DFT results

rock-salt magnesium oxide, defect pair of a lithium-on-magnesium substitution and a hydrogen interstitial, q = -1, S = 1/2, approximately C_3v symmetry | r2SCAN on HSE06 geometries (remark: this charge is never the stable one) | net spin magnetization summed over all H sites 0.52 electrons | net spin magnetization summed over all Li sites 0.01 electrons | net spin magnetization summed over all Mg sites 0.02 electrons | net spin magnetization summed over all O sites 0.45 electrons